Simulation summary

At the HSE06 ΔSCF level, an Al atom (bonded to 4 O at 1.74 to 1.81 Å; 2.2 Å from the defect's centre; 0.2 Å into the amorphous InGa3Zn2O8 from the interface) at an O vacancy (charge +2; 0.2 Å into the amorphous InGa3Zn2O8 from the interface) in a stack of amorphous Al2O3 on amorphous InGa3Zn2O8 (remark: atoms' shifts narrowly missed their lab check; one small model of the interface; includes a wider rearrangement of the stack; the frozen core made Al's shifts 12% off in test molecules) shows a ΔBE (Al 2p, same atom, with defect minus without) of 0.30 eV.
At the HSE06 ΔSCF level, an Al atom (bonded to 1 H at 1.69 Å and 4 O at 1.82 to 1.92 Å; bonded to the added H; 0.3 Å into the amorphous Al2O3 from the interface) at an O vacancy with added 2 H (charge +2; 1.8 Å into the amorphous Al2O3 from the interface) in a stack of amorphous Al2O3 on amorphous SiO2 (remark: atoms' shifts narrowly missed their lab check; one small model of the interface; includes a wider rearrangement of the stack; the frozen core made Al's shifts 12% off in test molecules) shows a ΔBE (Al 2p, same atom, with defect minus without) of 1.62 eV.
At the HSE06 ΔSCF level, an Al atom (bonded to 1 O at 1.77 Å, 1 F at 1.79 Å and 2 N at 1.86 to 1.89 Å; bonded to the added F; 0.6 Å into the Al0.25Ga0.75N from the interface at the Ga face (0001) of Al0.25Ga0.75N) at an N vacancy with added F (charge 0; 0.6 Å into the Al0.25Ga0.75N from the interface at the Ga face (0001) of Al0.25Ga0.75N) in a stack of Al2O3/Al0.25Ga0.75N(0001) stack (remark: atoms' shifts narrowly missed their lab check; one small model of the interface; the glass has partly ordered; the frozen core made Al's shifts 12% off in test molecules) shows a ΔBE (Al 2p, same atom, with defect minus without) of 0.76 eV.
According to r2SCAN ΔSCF, an Al atom (bonded to 4 O at 1.75 to 1.91 Å and 1 F at 1.81 Å; bonded to the added F; 3.0 Å into the amorphous Al2O3 from the electrode's outer plane) at F on O's site (1.8 Å into the amorphous Al2O3 from the electrode's outer plane) in a stack of metal-insulator-metal stack (amorphous Al2O3, W(110) electrodes, O excess of 6.2 atoms/nm²) (remark: atoms' shifts narrowly missed their lab check; one small model of the interface; the stack has a lower, rebuilt form; includes a wider rearrangement of the stack; atoms move off their sites; the shift's zero is unsure by a few tenths of an eV; the frozen core made Al's shifts 12% off in test molecules) has an Al 2p binding energy shift with respect to the average in defect-free amorphous Al2O3 at 3–5.5 Å from the metal of -0.47 eV.
According to PBEsol ΔSCF on r2SCAN geometries, the Al_Si-O_i complex in 4H-carborundum (4H polytype, charge +1, on the Si site with 4 C at 1.88 to 1.89 Å and the C site with 4 Si at 1.88 to 1.90 Å, atom: Al with 1 O at 1.91 Å and 3 C at 1.91 to 1.97 Å, part of the defect) (remark: such values missed their lab check, which had only other elements; less sure, as charge may have moved towards the hole) has an Al 2p core-level shift with respect to Al_Si in the -1 charge state of 1.71 eV.
At the PBEsol ΔSCF on r2SCAN geometries level, interstitial Ag in alpha-Al2O3 (R-3c) (charge +1, atom: Al with 6 O at 1.82 to 2.08 Å and 1 Ag at 2.25 Å, 2.3 Å from the defect) (remark: such values missed their lab check, which had only other elements; metastable, as the same atoms form a lower defect) shows a change in aluminum 2p binding energy from its perfect-crystal value of 0.59 eV.
At the r2SCAN ΔSCF on HSE06 geometries level, an Al atom (bonded to 1 H at 1.76 Å and 4 N at 1.93 to 2.00 Å; bonded to the added H; 1.6 Å into the Al0.25Ga0.75N from the interface at the Ga face (0001) of GaN) at interstitial H (charge -1; 2.3 Å into the Al0.25Ga0.75N from the interface at the Ga face (0001) of GaN) in a stack of coherently strained Al0.25Ga0.75N on GaN(0001) (remark: atoms' shifts narrowly missed their lab check; one small model of the interface; the alloy is an ordered stand-in; the frozen core made Al's shifts 12% off in test molecules) shows an Al 2p XPS chemical shift relative to the average binding energy inside defect-free Al0.25Ga0.75N of -0.57 eV.